Crystal	Space group	Case	Functional	Remark	Result
YCuS2	P3m1	(11-20) surface, 5.8 Å film	vdW-DF-cx	-	E_vac − E_VBM 4.43 eV
V6AlGe	Pm-3, no. 200	Ga on the Ge site, substituted fraction x = 1/4	r2SCAN+rVV10	-	density of states within about 0.4 eV of the Fermi energy 1.188 states/eV per atom; degree of spin polarisation around EF -16.66 %; net magnetic moment of the simulation cell (spin only) 10.48 μB; largest atomic spin magnetic moment 0.390 μB
Ag7Au2Cu	Pm, no. 6	-	GGA-PBEsol	-	formation enthalpy 0.00 eV atom⁻¹
Sn2Si5C4Ge3	Cm, no. 8	-	PET-OMat-S (machine-learned potential)	-	B0 110 GPa
VW8Mo4	R-3m, no. 166	-	PET-OMAD-S (machine-learned potential)	-	formation enthalpy -0.03 eV atom⁻¹
MgRuGa	-	(110)-oriented slab, thickness ~14 Å, Al replacing the outermost Ga atoms	SG4	-	density of states within about 0.2 eV of the Fermi energy 0.552 states/eV per atom
Cd3ZnHg2O6	C2/m	-	M06-SX	-	calculated bandgap energy 2.12 eV
Mo2Se3Te	C2/m, no. 12	atomically thin sheet, number of layers: 1	r²SCAN	doubtful	E_vac − E_CBM 4.06 eV
nickel disilicide	Fm-3m, no. 225	Pb on the Ni site, substituted fraction x = 1/16	HSE06	-	substitution energy E_sub 6.70 eV
Ti2MnCo6As6	R-3, no. 148	-	BEEF-vdW	doubtful: it includes the strain energy of another functional's geometry	mixing enthalpy with respect to P-3m1 TiCo2As2 and P-3m1 MnCo2As2 -0.237 meV per atom
Au7Cd2Ag	Cm, no. 8	-	GGA-PBEsol	-	volume 17.4 Å3/atom
BaIrNiAs2	I-4m2, no. 119	neutral vacancy on the Ni sublattice, 25-site supercell, all Δμ = 0 relative to the elemental phases	LDA	doubtful: it includes the strain energy of another functional's geometry	formation energy E_f 0.74 eV
ZrRuIrAl	F-43m, no. 216	neutral antisite Zr on the Ru sublattice, 32 atoms per supercell	r²SCAN	doubtful: the moment doesn't fit the electron count, so bands are partly filled on this k-mesh	net magnetic moment of the simulation cell (spin only) 2.223 μB; largest atomic spin magnetic moment 0.916 μB
Ba3Sc2O7	I4/mmm, no. 139	neutral vacancy on the O sublattice (site 3 of 3), 24 atoms per supercell	LDA	-	density of states within about 0.4 eV of the Fermi energy 0.718 states/eV per atom
Mn2Ir	-	(010)-oriented slab, film thickness ~7 Å	GGA-PBEsol	not the ground state; doubtful	magnetic moment per atom 1.13 Bohr magnetons per atom
WSe3O12	R-3, no. 148	-	EV93	-	conduction-band effective mass 0.57 m_e